Relaxed structures from a DFT study of Mn at the coincidence interface of Cu(111) with O-terminated α-quartz SiO2(0001)

They can include metastable forms and reference structures, such as a clean host or a free molecule. Learned potentials proposed many of the starting structures, and made any amorphous part.

A periodic cell (Cu86MnO36Si15, net moment 4.7 μB), relaxed in r2SCAN with the first 21 atoms held:
138
Lattice="7.585 4.3792 0 -7.585 4.3792 0 0.9284 1.6236 25.1475" pbc="T T T"
Si -5.202 5.273 21.644
Si -0.145 5.273 21.644
Si 4.911 5.273 21.644
O -0.626 3.957 22.442
O 4.431 3.957 22.442
O 1.903 8.336 22.442
O -5.014 6.44 22.781
O 0.042 6.44 22.781
O 5.099 6.44 22.781
Cu -2.304 3.803 23.806
Cu 2.752 3.803 23.806
Cu 0.224 8.182 23.806
Cu 0.218 3.717 24.172
Cu -6.228 5.935 24.248
Cu -3.625 5.899 24.156
Cu -1.172 5.935 24.248
Cu 1.432 5.899 24.156
Cu 3.885 5.936 24.248
Cu 6.489 5.899 24.156
Cu -2.31 8.096 24.172
Cu 2.747 8.097 24.172
Cu -2.048 1.416 1.007
Cu 0.51 1.434 1.017
Cu -3.32 3.578 0.991
Cu 1.737 3.577 0.99
Cu -4.576 5.796 1.006
Cu -2.017 5.813 1.016
Cu 0.48 5.795 1.004
Cu 3.039 5.813 1.016
Cu -0.791 7.955 0.987
Cu -5.827 3.588 1.07
Cu -0.771 3.587 1.072
Cu 4.284 3.589 1.073
Cu -2.05 2.884 3.087
Cu 0.495 2.882 3.106
Cu 3.005 2.885 3.087
Cu -5.83 5.078 3.08
Cu -3.302 5.073 3.07
Cu -0.775 5.077 3.08
Cu 1.752 5.071 3.067
Cu 4.28 5.079 3.085
Cu 6.808 5.07 3.069
Cu -2.033 7.265 3.102
Cu 0.478 7.263 3.079
Cu 3.026 7.264 3.104
Cu -0.785 2.158 5.141
Cu -4.563 4.364 5.149
Cu -2.042 4.359 5.143
Cu 0.486 4.357 5.149
Cu 3.006 4.359 5.144
Cu -3.312 6.549 5.141
Cu -0.774 6.546 5.148
Cu 1.747 6.545 5.134
Cu 0.486 8.736 5.135
Cu 1.753 2.162 5.16
Cu 5.537 4.364 5.151
Cu 4.282 6.547 5.164
Cu 0.478 1.442 7.203
Cu -3.294 3.648 7.231
Cu -0.784 3.62 7.188
Cu 1.748 3.628 7.225
Cu 4.259 3.648 7.203
Cu -4.565 5.834 7.237
Cu -2.049 5.836 7.19
Cu 0.488 5.826 7.211
Cu 3.01 5.83 7.202
Cu 5.535 5.829 7.25
Cu -0.784 8.029 7.2
Cu 1.757 8.022 7.181
Cu -5.861 5.104 9.248
Cu -0.814 5.064 9.202
Cu -2.074 7.321 9.223
Cu 0.497 7.328 9.225
Cu 3.009 7.303 9.234
Cu -2.035 2.922 9.341
Cu 0.462 2.904 9.259
Cu 3.033 2.927 9.334
Cu -3.285 5.141 9.322
Cu 1.756 5.099 9.278
Cu 4.239 5.103 9.29
Cu 6.807 5.13 9.324
Cu -0.791 6.528 11.079
Cu 1.74 2.164 11.225
Cu -4.623 4.402 11.216
Cu 0.429 4.42 11.227
Cu 5.509 4.401 11.258
Cu 4.222 6.545 11.264
Cu 1.727 6.585 11.305
Cu -2.092 4.36 11.433
Cu 0.451 8.747 11.388
Cu -0.794 2.219 11.478
Cu 2.975 4.376 11.457
Cu -3.273 6.606 11.482
Cu 1.078 3.302 13.297
O -2.742 4.136 13.396
O -2.425 6.727 13.398
Cu 3.23 7.634 13.351
O 0.01 8.694 13.354
O -0.53 2.456 13.545
O 2.701 4.148 13.476
Mn -0.297 6.781 13.484
O 1.738 6.614 13.868
Si -2.592 5.431 14.349
Si 7.437 5.516 14.404
Si 2.429 5.31 14.563
O -1.085 5.498 15.097
O 1.273 1.436 15.159
O 3.816 5.793 15.236
O 6.35 5.108 15.533
O -3.737 5.348 15.491
O 1.386 4.775 15.693
Si -5.177 5.415 16.239
Si -0.043 5.186 16.331
Si 4.948 5.317 16.294
O 2 8.378 16.915
O 4.487 3.923 16.96
O -0.592 3.911 17.107
O 0.112 6.53 17.211
O 5.079 6.479 17.401
O -5.068 6.553 17.37
Si 1.025 7.636 17.989
Si 3.509 3.243 18.066
Si -1.592 3.194 18.152
O 2.579 4.372 18.733
O 0.043 8.721 18.679
O -2.556 4.321 18.769
O -3.144 6.878 19.15
O 1.932 6.896 19.097
O -0.661 2.475 19.242
Si 2.402 5.536 19.844
Si -2.672 5.509 19.867
Si 7.443 5.454 19.857
O -6.291 5.723 20.534
O -1.228 5.754 20.534
O 3.83 5.789 20.548
O -3.762 5.04 20.947
O 6.335 4.958 20.917
O 1.286 5.062 20.902

A slab (Cu86MnO36Si15, net moment 5 μB), relaxed in r2SCAN with the first 21 atoms held:
138
Lattice="7.585 4.3792 0 -7.585 4.3792 0 0 0 38.24" pbc="T T F"
Si -5.202 5.273 15.037
Si -0.145 5.273 15.037
Si 4.911 5.273 15.037
O -5.682 3.957 15.834
O -0.626 3.957 15.834
O 4.431 3.957 15.834
O -2.486 2.061 16.173
O 2.571 2.061 16.173
O 0.042 6.44 16.173
Cu -2.304 3.803 17.198
Cu 2.752 3.803 17.198
Cu 0.224 8.182 17.198
Cu -1.096 1.52 17.548
Cu -3.625 5.899 17.548
Cu 1.432 5.899 17.548
Cu 1.357 1.556 17.64
Cu -4.838 3.718 17.564
Cu 0.218 3.717 17.564
Cu 5.275 3.717 17.564
Cu -1.172 5.935 17.64
Cu 3.885 5.936 17.64
O -0.529 1.845 6.503
O -3.056 6.224 6.502
O 2 6.226 6.503
O -0.759 3.024 7.579
O 4.299 3.024 7.578
O 1.77 7.403 7.58
Si -0.221 1.567 8.067
Si -2.749 5.947 8.066
Si 2.307 5.947 8.067
O 1.271 1.401 8.598
O -1.257 5.779 8.598
O 3.799 5.78 8.598
O -3.754 5.07 8.973
O 1.302 5.069 8.973
O 6.359 5.069 8.973
Si -5.203 5.305 9.664
Si -0.146 5.304 9.663
Si 4.911 5.304 9.663
O -5.661 3.916 10.356
O -0.604 3.916 10.355
O 4.452 3.916 10.355
O -2.516 2.097 10.773
O 2.54 2.097 10.774
O 0.012 6.476 10.773
Si -1.569 3.214 11.454
Si 3.488 3.214 11.454
Si 0.959 7.593 11.454
O -2.507 4.338 12.132
O 2.549 4.338 12.132
O 0.021 8.717 12.132
O -0.623 2.503 12.556
O -3.152 6.882 12.556
O 1.904 6.882 12.556
Si -0.14 1.124 13.243
Si -2.668 5.503 13.243
Si 2.389 5.503 13.243
O 1.289 1.38 13.95
O -1.239 5.76 13.95
O 3.817 5.76 13.95
O -3.767 5.026 14.327
O 1.29 5.026 14.327
O 6.346 5.026 14.327
Cu 0.139 0.809 19.53
Cu -2.388 5.188 19.531
Cu 2.668 5.188 19.53
Cu -3.616 3.045 19.56
Cu -1.114 3.027 19.551
Cu 1.438 3.045 19.564
Cu 3.943 3.025 19.552
Cu -4.897 5.2 19.614
Cu 0.162 5.199 19.616
Cu 5.216 5.198 19.615
Cu -1.089 7.425 19.564
Cu 1.413 7.406 19.55
Cu -2.371 2.298 21.624
Cu 0.157 2.291 21.622
Cu 2.686 2.299 21.628
Cu -6.175 4.484 21.628
Cu -3.628 4.485 21.645
Cu -1.116 4.484 21.631
Cu 3.938 4.481 21.632
Cu -2.369 6.67 21.62
Cu 0.157 6.677 21.627
Cu 2.687 6.671 21.615
Cu 1.431 4.483 21.652
Cu 6.485 4.487 21.652
Cu -1.107 1.573 23.702
Cu 1.426 1.567 23.695
Cu 2.693 3.749 23.715
Cu -4.897 3.757 23.682
Cu -2.362 3.755 23.699
Cu 0.162 3.756 23.691
Cu 5.217 3.754 23.692
Cu -3.629 5.949 23.695
Cu -1.097 5.947 23.703
Cu 1.429 5.949 23.695
Cu 3.956 5.944 23.69
Cu 0.164 8.133 23.705
Cu -3.63 3.028 25.743
Cu 0.157 0.842 25.759
Cu -1.097 3.034 25.768
Cu 1.424 3.024 25.774
Cu 3.962 3.018 25.774
Cu -4.893 5.216 25.753
Cu -2.359 5.219 25.76
Cu 0.176 5.217 25.767
Cu 2.695 5.213 25.762
Cu 5.216 5.211 25.765
Cu -1.1 7.411 25.774
Cu 1.431 7.408 25.758
Cu -2.364 2.302 27.803
Cu 0.157 2.3 27.842
Cu 2.7 2.287 27.831
Cu -6.159 4.495 27.805
Cu -3.618 4.491 27.806
Cu -1.077 4.505 27.82
Cu 1.448 4.482 27.845
Cu 3.959 4.47 27.827
Cu 6.486 4.501 27.842
Cu -2.345 6.672 27.844
Cu 0.183 6.684 27.827
Cu 2.701 6.676 27.808
Cu -4.878 3.758 29.818
Cu -2.31 3.778 29.842
Cu -1.131 1.592 29.925
Cu 1.397 1.593 29.876
Cu 2.705 3.724 29.914
Cu 0.173 3.761 29.887
Cu 5.227 3.758 29.889
Cu 1.442 5.913 29.898
Cu 3.968 5.904 29.853
Cu -3.585 5.962 29.901
Cu -1.06 5.962 29.909
Cu 0.135 8.158 29.878
Cu -4.909 5.179 31.76
Cu 1.479 7.452 31.758
Mn -3.525 3.003 31.886

A slab (Cu87MnO36Si15, net moment 4.8 μB), relaxed in r2SCAN with the first 21 atoms held:
139
Lattice="7.585 4.3792 0 -7.585 4.3792 0 0 0 38.24" pbc="T T F"
Si -5.202 5.273 15.037
Si -0.145 5.273 15.037
Si 4.911 5.273 15.037
O -5.682 3.957 15.834
O -0.626 3.957 15.834
O 4.431 3.957 15.834
O -2.486 2.061 16.173
O 2.571 2.061 16.173
O 0.042 6.44 16.173
Cu -2.304 3.803 17.198
Cu 2.752 3.803 17.198
Cu 0.224 8.182 17.198
Cu -1.096 1.52 17.548
Cu -3.625 5.899 17.548
Cu 1.432 5.899 17.548
Cu 1.357 1.556 17.64
Cu -4.838 3.718 17.564
Cu 0.218 3.717 17.564
Cu 5.275 3.717 17.564
Cu -1.172 5.935 17.64
Cu 3.885 5.936 17.64
O -0.532 1.849 6.513
O -3.061 6.225 6.509
O 2.007 6.221 6.505
O -0.76 3.024 7.594
O 4.297 3.024 7.586
O 1.778 7.403 7.579
Si -0.22 1.567 8.076
Si -2.749 5.947 8.073
Si 2.312 5.946 8.071
O 1.273 1.399 8.603
O -1.256 5.782 8.601
O 3.803 5.779 8.604
O -3.751 5.071 8.982
O 1.304 5.074 8.978
O 6.362 5.067 8.982
Si -5.201 5.304 9.669
Si -0.145 5.307 9.667
Si 4.913 5.303 9.669
O -5.659 3.914 10.359
O -0.604 3.918 10.359
O 4.451 3.915 10.36
O -2.514 2.096 10.779
O 2.538 2.096 10.78
O 0.01 6.478 10.777
Si -1.569 3.217 11.457
Si 3.486 3.215 11.458
Si 0.958 7.595 11.457
O -2.509 4.341 12.133
O 2.547 4.341 12.133
O 0.02 8.722 12.13
O -0.623 2.508 12.561
O -3.154 6.885 12.562
O 1.901 6.884 12.562
Si -0.139 1.127 13.244
Si -2.668 5.505 13.245
Si 2.388 5.505 13.245
O 1.29 1.381 13.95
O -1.238 5.76 13.949
O 3.818 5.761 13.95
O -3.766 5.026 14.329
O 1.291 5.026 14.33
O 6.346 5.027 14.327
Cu 0.138 0.809 19.53
Cu -2.391 5.188 19.53
Cu 2.666 5.189 19.53
Cu 1.411 7.406 19.549
Cu -3.619 3.044 19.564
Cu -1.118 3.027 19.552
Cu 1.438 3.045 19.562
Cu 3.94 3.026 19.553
Cu -4.9 5.201 19.616
Cu 0.158 5.199 19.616
Cu 5.213 5.199 19.614
Cu -1.091 7.424 19.564
Cu -2.376 2.297 21.63
Cu 0.152 2.291 21.62
Cu 2.68 2.299 21.63
Cu -6.179 4.482 21.629
Cu -3.632 4.485 21.645
Cu -1.122 4.484 21.631
Cu 1.425 4.484 21.648
Cu 3.934 4.483 21.632
Cu 6.48 4.486 21.648
Cu -2.375 6.67 21.619
Cu 0.153 6.678 21.625
Cu 2.68 6.671 21.617
Cu -1.111 1.57 23.704
Cu 1.419 1.565 23.695
Cu -4.901 3.757 23.687
Cu -2.37 3.755 23.704
Cu 0.153 3.756 23.691
Cu 2.684 3.753 23.712
Cu 5.21 3.756 23.691
Cu -1.104 5.948 23.692
Cu 1.419 5.948 23.696
Cu 3.946 5.946 23.696
Cu -3.636 5.95 23.697
Cu 0.156 8.134 23.703
Cu 0.152 0.839 25.767
Cu -3.636 3.028 25.759
Cu -1.108 3.027 25.771
Cu 1.414 3.02 25.766
Cu 3.947 3.028 25.771
Cu -4.9 5.219 25.76
Cu -2.365 5.223 25.753
Cu 0.157 5.215 25.763
Cu 2.682 5.215 25.768
Cu 5.203 5.217 25.767
Cu -1.111 7.409 25.761
Cu 1.422 7.408 25.752
Cu -2.369 2.3 27.841
Cu 0.155 2.301 27.845
Cu 2.686 2.302 27.84
Cu -6.162 4.491 27.816
Cu -3.616 4.5 27.801
Cu -1.103 4.488 27.823
Cu 1.422 4.477 27.823
Cu 3.949 4.487 27.845
Cu 6.468 4.495 27.822
Cu -2.369 6.683 27.822
Cu 0.161 6.681 27.82
Cu 2.688 6.679 27.817
Cu -4.877 3.775 29.807
Cu -1.095 1.572 29.911
Cu 1.415 1.611 29.899
Cu -2.342 3.743 29.898
Cu 0.154 3.771 29.907
Cu 2.692 3.771 29.913
Cu 5.221 3.753 29.907
Cu -1.154 5.923 29.877
Cu 1.42 5.9 29.867
Cu 3.981 5.925 29.899
Cu -3.635 5.987 29.892
Cu 0.112 8.165 29.868
Cu -6.133 4.45 31.791
Cu -3.68 4.476 31.774
Cu 2.667 6.737 31.788
Mn 0.089 6.642 31.906

A slab (Cu86MnO36Si15, net moment 5 μB), relaxed in r2SCAN with the first 21 atoms held:
138
Lattice="7.585 4.3792 0 -7.585 4.3792 0 0 0 38.24" pbc="T T F"
Si -5.202 5.273 15.037
Si -0.145 5.273 15.037
Si 4.911 5.273 15.037
O -5.682 3.957 15.834
O -0.626 3.957 15.834
O 4.431 3.957 15.834
O -2.486 2.061 16.173
O 2.571 2.061 16.173
O 0.042 6.44 16.173
Cu -2.304 3.803 17.198
Cu 2.752 3.803 17.198
Cu 0.224 8.182 17.198
Cu -1.096 1.52 17.548
Cu -3.625 5.899 17.548
Cu 1.432 5.899 17.548
Cu 1.357 1.556 17.64
Cu -4.838 3.718 17.564
Cu 0.218 3.717 17.564
Cu 5.275 3.717 17.564
Cu -1.172 5.935 17.64
Cu 3.885 5.936 17.64
O -0.532 1.847 6.513
O -3.062 6.224 6.509
O 2.008 6.219 6.504
O -0.76 3.023 7.593
O 4.296 3.024 7.585
O 1.779 7.402 7.577
Si -0.22 1.566 8.076
Si -2.75 5.947 8.073
Si 2.312 5.946 8.07
O 1.274 1.398 8.603
O -1.256 5.782 8.601
O 3.803 5.778 8.604
O -3.751 5.07 8.982
O 1.304 5.073 8.977
O 6.362 5.066 8.983
Si -5.201 5.304 9.669
Si -0.145 5.306 9.666
Si 4.913 5.303 9.67
O -5.659 3.914 10.359
O -0.604 3.918 10.358
O 4.452 3.915 10.361
O -2.515 2.096 10.779
O 2.538 2.096 10.78
O 0.01 6.478 10.777
Si -1.569 3.216 11.457
Si 3.486 3.215 11.458
Si 0.958 7.595 11.457
O -2.508 4.341 12.132
O 2.547 4.341 12.133
O 0.02 8.722 12.13
O -0.623 2.508 12.561
O -3.155 6.885 12.563
O 1.901 6.884 12.562
Si -0.139 1.127 13.244
Si -2.668 5.505 13.245
Si 2.388 5.505 13.245
O 1.29 1.381 13.95
O -1.238 5.76 13.949
O 3.818 5.761 13.95
O -3.766 5.025 14.329
O 1.291 5.026 14.33
O 6.346 5.027 14.327
Cu 0.137 0.809 19.529
Cu -2.392 5.189 19.531
Cu 2.665 5.188 19.529
Cu 1.409 7.407 19.55
Cu -3.62 3.045 19.563
Cu -1.119 3.028 19.55
Cu 1.435 3.045 19.562
Cu 3.939 3.026 19.552
Cu -4.9 5.201 19.614
Cu 0.158 5.199 19.617
Cu 5.212 5.199 19.615
Cu -1.092 7.425 19.563
Cu -2.377 2.299 21.629
Cu 0.15 2.293 21.619
Cu 2.68 2.301 21.628
Cu -6.18 4.485 21.627
Cu -3.635 4.486 21.647
Cu -1.124 4.485 21.632
Cu 3.931 4.484 21.633
Cu 6.478 4.488 21.649
Cu -2.376 6.672 21.619
Cu 0.15 6.678 21.628
Cu 2.679 6.672 21.616
Cu 1.424 4.485 21.65
Cu -1.113 1.574 23.702
Cu 1.417 1.57 23.691
Cu -4.906 3.758 23.687
Cu -2.375 3.758 23.704
Cu 0.151 3.757 23.69
Cu 2.684 3.754 23.712
Cu 5.209 3.758 23.69
Cu -1.109 5.948 23.7
Cu 3.943 5.949 23.694
Cu -3.638 5.952 23.696
Cu 1.417 5.95 23.697
Cu 0.155 8.136 23.701
Cu 0.151 0.843 25.759
Cu -3.642 3.03 25.759
Cu -1.115 3.035 25.767
Cu 1.414 3.028 25.764
Cu 3.951 3.03 25.77
Cu -4.902 5.223 25.753
Cu -2.372 5.223 25.767
Cu 0.156 5.215 25.767
Cu 2.68 5.217 25.766
Cu 5.203 5.221 25.762
Cu -1.11 7.412 25.764
Cu 1.416 7.407 25.757
Cu -2.37 2.303 27.838
Cu 0.148 2.307 27.819
Cu 2.69 2.31 27.829
Cu -6.163 4.494 27.803
Cu -3.633 4.497 27.814
Cu -1.106 4.497 27.832
Cu 1.423 4.489 27.838
Cu 3.947 4.489 27.831
Cu 6.471 4.501 27.815
Cu -2.365 6.684 27.835
Cu 0.155 6.675 27.829
Cu 2.684 6.679 27.816
Cu -4.906 3.769 29.825
Cu -1.079 1.559 29.921
Cu 1.412 1.621 29.855
Cu -2.337 3.75 29.884
Cu 0.154 3.764 29.881
Cu 2.683 3.791 29.913
Cu 5.213 3.766 29.879
Cu -1.13 5.942 29.911
Cu 1.39 5.94 29.909
Cu 3.98 5.926 29.876
Cu -3.638 5.992 29.9
Cu 0.113 8.128 29.852
Cu -3.671 4.468 31.771
Cu 2.725 6.739 31.769
Mn -6.245 4.538 31.89

A slab (Cu86MnO36Si15, net moment 5 μB), relaxed in r2SCAN with the first 21 atoms held:
138
Lattice="7.585 4.3792 0 -7.585 4.3792 0 0 0 38.24" pbc="T T F"
Si -5.202 5.273 15.037
Si -0.145 5.273 15.037
Si 4.911 5.273 15.037
O -5.682 3.957 15.834
O -0.626 3.957 15.834
O 4.431 3.957 15.834
O -2.486 2.061 16.173
O 2.571 2.061 16.173
O 0.042 6.44 16.173
Cu -2.304 3.803 17.198
Cu 2.752 3.803 17.198
Cu 0.224 8.182 17.198
Cu -1.096 1.52 17.548
Cu -3.625 5.899 17.548
Cu 1.432 5.899 17.548
Cu 1.357 1.556 17.64
Cu -4.838 3.718 17.564
Cu 0.218 3.717 17.564
Cu 5.275 3.717 17.564
Cu -1.172 5.935 17.64
Cu 3.885 5.936 17.64
O -0.528 1.845 6.502
O -3.056 6.225 6.502
O 2 6.225 6.502
O -0.758 3.024 7.579
O 4.299 3.024 7.579
O 1.77 7.403 7.579
Si -0.221 1.567 8.066
Si -2.749 5.947 8.066
Si 2.307 5.947 8.067
O 1.271 1.401 8.598
O -1.257 5.779 8.598
O 3.799 5.78 8.598
O -3.754 5.07 8.973
O 1.302 5.07 8.973
O 6.359 5.07 8.973
Si -5.202 5.305 9.663
Si -0.146 5.305 9.663
Si 4.911 5.305 9.663
O -5.661 3.916 10.356
O -0.604 3.916 10.355
O 4.452 3.916 10.355
O -2.516 2.097 10.773
O 2.54 2.097 10.773
O 0.012 6.476 10.773
Si -1.569 3.214 11.454
Si 3.488 3.214 11.454
Si 0.959 7.593 11.454
O -2.507 4.338 12.132
O 2.55 4.338 12.132
O 0.021 8.718 12.132
O -0.624 2.503 12.557
O -3.152 6.882 12.556
O 1.904 6.882 12.557
Si -0.14 1.124 13.243
Si -2.668 5.503 13.243
Si 2.389 5.503 13.243
O 1.289 1.38 13.95
O -1.239 5.76 13.949
O 3.817 5.76 13.95
O -3.767 5.027 14.327
O 1.29 5.026 14.327
O 6.346 5.026 14.327
Cu 0.137 0.808 19.529
Cu -2.391 5.187 19.531
Cu 2.666 5.186 19.529
Cu -3.618 3.044 19.562
Cu -1.117 3.026 19.552
Cu 1.436 3.043 19.563
Cu 3.94 3.024 19.552
Cu -4.899 5.199 19.616
Cu 0.159 5.198 19.616
Cu 5.213 5.198 19.615
Cu -1.092 7.423 19.565
Cu 1.41 7.405 19.55
Cu -2.375 2.296 21.628
Cu 0.152 2.289 21.622
Cu 2.681 2.297 21.629
Cu -6.179 4.481 21.628
Cu -3.633 4.482 21.647
Cu -1.122 4.482 21.631
Cu 1.426 4.481 21.649
Cu 3.934 4.48 21.631
Cu 6.48 4.485 21.65
Cu -2.375 6.668 21.621
Cu 0.152 6.676 21.628
Cu 2.681 6.669 21.615
Cu -1.11 1.569 23.704
Cu 1.42 1.562 23.695
Cu 2.687 3.749 23.71
Cu -4.903 3.753 23.687
Cu -2.369 3.753 23.703
Cu 0.155 3.754 23.69
Cu 5.21 3.753 23.691
Cu -3.636 5.944 23.697
Cu -1.106 5.944 23.7
Cu 1.42 5.946 23.694
Cu 3.949 5.942 23.691
Cu 0.157 8.131 23.704
Cu 0.153 0.836 25.766
Cu -3.634 3.023 25.752
Cu -1.104 3.029 25.77
Cu 1.418 3.018 25.761
Cu 3.951 3.019 25.767
Cu -4.9 5.212 25.76
Cu -2.368 5.216 25.767
Cu 0.16 5.214 25.766
Cu 2.685 5.212 25.759
Cu 5.21 5.213 25.765
Cu -1.111 7.408 25.766
Cu 1.419 7.403 25.757
Cu -2.358 2.299 27.829
Cu 0.158 2.298 27.832
Cu 2.69 2.299 27.836
Cu -6.163 4.487 27.816
Cu -3.626 4.485 27.814
Cu -1.099 4.49 27.836
Cu 1.429 4.476 27.817
Cu 3.953 4.476 27.818
Cu 6.48 4.489 27.837
Cu -2.361 6.676 27.831
Cu 0.154 6.679 27.829
Cu 2.692 6.677 27.805
Cu -4.894 3.753 29.825
Cu -1.081 1.553 29.911
Cu 1.418 1.609 29.878
Cu -2.336 3.735 29.905
Cu 0.162 3.756 29.879
Cu 2.69 3.791 29.921
Cu 5.219 3.755 29.881
Cu -1.124 5.932 29.911
Cu 1.392 5.918 29.853
Cu 3.991 5.915 29.853
Cu -3.625 5.987 29.876
Cu 0.134 8.116 29.908
Cu -6.097 4.495 31.769
Cu -3.677 4.491 31.77
Mn 2.7 6.596 31.888
